DFT results

Within transition-state theory with Eckart tunneling on CCSD(T)//ωB97X-D3(BJ), the metathesis reaction WCl<sub>6</sub> + AlH<sub>3</sub> → WHCl<sub>5</sub> + AlH<sub>2</sub>Cl in the gas phase (remark: not checked against measurements; part of the path wasn't followed, so the barrier may be higher; its basis overbinds saddles with such heavy atoms, so the barrier is probably too low) is found to have a log10 rate constant (cm3 molecule-1 s-1, 100 °C, high-P limit) of -14.9, a log10 rate constant (cm3 molecule-1 s-1, 200 °C, high-P limit) of -14.3, a log10 rate constant (cm3 molecule-1 s-1, 300 °C, high-P limit) of -13.9 and a log10 rate constant (cm3 molecule-1 s-1, 400 °C, high-P limit) of -13.6. the reaction W(N(CH3)2)2* + O* → W(CH3NCH2)(N(CH3)2)* + OH* on W(110) was studied in rev-vdW-DF2, where its breaking C-H bond distance at the TS equals 1.57 Å, its d(H–O) at the transition state for the incipient bond equals 1.17 Å, its rigid-slab imaginary frequency at the first-order saddle point, given as a positive number equals 1111 1/cm, its Q<sub>ads</sub>^TS (Bader, net) equals -1.41 e and its ZPVE correction to the forward barrier height equals -0.17 eV. A surface N atom (bonded to 3 Al, and to C of the adsorbate; 0.3 Å below the adsorbate-free surface's top heavy atom) beside intact adsorbed CO2 on bare AlN(10-10) (coverage 1.08 per nm²) was studied in HSE06 ΔSCF on r2SCAN+rVV10 geometries (remark: its lab check passed, but had no case like this), where its nitrogen 1s ionisation energy referred to the adsorbate-free surface's vacuum level after calibration against a single measured line equals 402.65 eV and its N 1s CLS relative to the substrate component equals 1.52 eV. Within LAK with a full core hole on r2SCAN geometries, an O atom (neighbours In at 2.09 Å (which has 6 O), In at 2.14 Å (6 O), In at 2.15 Å (5 O), Zn at 2.15 Å (5 O)) in a-In–Ga–Zn–O with cation ratio In:Ga:Zn = 2:2:1 (defect-free, quenched sample 2, 1 eV broadening, energy scale calibrated to ZnO's measured peak) (remark: such values missed their lab check; a learned potential made the glass) is found to have a X-ray absorption onset E<sub>onset</sub> at the O K edge (0.25 Mb criterion) of 531.81 eV, a spectral centroid E<sub>c</sub> of the oxygen K-edge absorption in the range 528 to 548 eV of 538.22 eV, a photon energy of the 1st of 2 absorption maxima at the oxygen K edge of 533.5 eV and a position of the 2nd of 2 oxygen K-edge absorption peaks of 539.4 eV. Within LC-ωPBE-D3(BJ)/SMD//B3LYP-D4, the aqueous cleavage of the Ta-N bond of TaO(OH)2-NHTaO(OH)2 (a cluster model of the oxidised surface of a nitride of Ta) by acid hydrolysis with H3O⁺ (3 further explicit waters, etchant at 1 mol/L, hydrolysis) (remark: this method missed its lab check; the change with temperature is unreliable; the metal has fewer neighbors than in many solids, so may react far more easily than its film; the metal may hold too few waters; ωB97M-V's barriers on metals are below measured ones; forms with a further bridge, which can be much lower, were left out) is found to have a log10 of the Eyring rate constant per bond (s⁻¹) at 80 °C and 1 M etchant of 6.0 and a log10 of the Eyring rate constant per bond (s⁻¹) at 160 °C and 1 M etchant of 7.4. Within HSE06 on r2SCAN geometries, a Zn atom (bonded to 3 O; 2.32 Å from the defect) at an O vacancy holding one H (charge +1; as H on metal; the missing O was bonded to 1 In and 2 Zn; nearest metals In at 1.9 Å, Zn at 2.2 Å, Zn at 2.3 Å, Zn at 3.3 Å and In at 4.1 Å) in low-density amorphous InGaZnO<sub>4</sub> (5.24 g/cm³) (remark: such values missed their lab check; a learned potential made the glass; includes a lasting rearrangement of the glass) is found to have a ⁶⁷Zn C_Q of 49.3 MHz. Within rev-vdW-DF2, the Cl-transfer step from adsorbed BHCl<sub>2</sub> to the Ir(111) surface, BHCl<sub>2</sub>* → BHCl* + Cl* (remark: not checked against measurements) is found to have a reaction energy with each species adsorbed separately of -0.40 eV. Within a collision-limit estimate on PBE0-D3(BJ), the gas-phase reaction Ga(NCO)3 → Ga(NCO)2 + NCO (remark: not checked against measurements) is found to have a log10(k∞,max/s⁻¹) at 200 °C of -25.6, a log10(k∞,max/s⁻¹) at 300 °C of -17.8 and a log10(k∞,max/s⁻¹) at 400 °C of -12.3. Within hybrid DFT (HSE06), a C dangling bond (backed by three Si) with added SH near the interface of SiO2 on the polar faces of 4H-SiC (0.9 Å into the 4H-SiC from interface 2, the C face, (000-1), of 4H-SiC against SiO2) (remark: one site in one model; the site was built around H, so may be tight; a lower structure may be missing; not checked against measurements) is found to have an E<sub>bind</sub> (>0 = bound) relative to free SH•, charge +1 before and after of 2.23 eV, an E<sub>bind</sub> (>0 = bound) relative to free SH•, charge 0 before and after of 1.68 eV, a binding energy (positive if bound) relative to a free SH radical (Fermi level at the VBM of 4H-SiC) of 2.09 eV, a binding energy (positive if bound) relative to a free SH radical (Fermi level at mid-gap of 4H-SiC) of 1.68 eV and a binding energy (positive if bound) relative to a free SH radical (Fermi level at the CBM of 4H-SiC) of 0.38 eV. Within r2SCAN+rVV10//rev-vdW-DF2, the reaction MoO(HCl)NCl* → MoONCl* + HCl* on Mo/N-terminated β-Mo2N(001) (remark: the same calculation in rev-vdW-DF2 missed its lab check; a bond is so stretched that an adsorbate may be little more than its pieces) is found to have an intrinsic activation energy of the surface step, from the adsorbed reactant of 0.41 eV. Within PBEsol on HSE06 geometries, carbon on the silicon site complexed with interstitial oxygen in low quartz (SiO<sub>2</sub>) (charge -1, spin 1/2, about C1 symmetry, nucleus: Si with 4 O at 1.58 to 1.63 Å, 3.59 Å from the atom with the most spin) (remark: this charge is never the stable one; the isotropic part lacks core polarization) is found to have a ²⁹Si Fermi contact term of 1.45 MHz and an axial spin-dipolar term b of the ²⁹Si A-tensor (A∥ = a<sub>iso</sub> + 2b) of 0.39 MHz. Within r2SCAN+rVV10, the band of the umbrella of GeH3 bonded to Ge (mixed with the umbrella of GeH3 bonded to Si; one mode per cell) at the reacting site after the step Ge2H6(g) → GeH3* + GeH3* (at neighbouring atoms of two dimers in one row (bare Si and bare Ge)) on otherwise H-terminated Si(001)-2×1 (2.4 nm² cell) (remark: the product may have lower forms) is found to have a fraction of the band's vibrational character from the assigned motion of 56 %. Within HSE06-D3(BJ) on r2SCAN+rVV10 geometries, an antiparallel bilayer of WSi2N4 on MoSi2N4 midway between AbBcBbA BaAcAaB and AbBcBbA CbBaBbC stacking (sites lettered from the bottom, anions in capitals, strained to a common lattice) (remark: not checked against measurements) is found to have an electrostatic potential difference (vacuum above minus vacuum below) of 0.1 mV. Within r2SCAN+rVV10, a free-standing (101) slab of tetragonal (P42/nmc) HfO<sub>2</sub> with 5 cation layers (indexed on a 3.6 × 3.6 × 5.2 Å cell, at +1.5% biaxial strain, bare) (remark: not checked against measurements; it may have no barrier to the lower form; only metastable) is found to have an average bond distance in metal layer 1 counting inward from the surface (mean of top and bottom) of 2.113 Å, an average bond distance in metal layer 2 counting inward from the surface (mean of top and bottom) of 2.130 Å and an average bond distance in metal layer 3 counting inward from the surface (mean of top and bottom) of 2.141 Å. Within DFT (PBEsol), the band of the N-H stretch of hydrogen-bonded NH2 bonded to two Si (2 modes per cell) at the reacting site after the step N-MoF5* + N2H4 → N-MoF4(NHNH2)* + HF (earlier: MoF6 binds at N-H and loses F as HF; one surface proton had also moved) on β-Si<sub>3</sub>N<sub>4</sub>(0001) with NH<sub>2</sub> and NH coverages of 6.0 and 6.0 nm⁻² (1.5 nm² cell) (remark: not checked against measurements; the product may have lower forms; rough, from few k-points) is found to have an I<sub>IR</sub> per cell (in-plane, x + y) of 2000 km/mol. The reaction Ru(EtCp)2 → C14H17Ru* + H* (by C-H scission, on the surface's metal atoms; Ru(EtCp)2 = bis(ethylcyclopentadienyl)ruthenium) at a full inhibitor layer of 1,3-dimethylimidazol-2-ylidene (bound by IMe → C5H7N2* + ½ H2; 3.4 per nm²) on clean TiN(100) (1.78 nm² cell, gas at 10 Pa) was studied in transition-state theory on rev-vdW-DF2//r2SCAN+rVV10 (remark: not checked against measurements; its electronic state is in doubt; with estimated vibrations), where its Arrhenius parameter E<sub>a</sub> for the rate constant from the adsorbed state at 250 °C equals 1.87 eV and its base-10 logarithm of the unimolecular rate constant from the adsorbed state in s⁻¹ at 250 °C equals -4.5.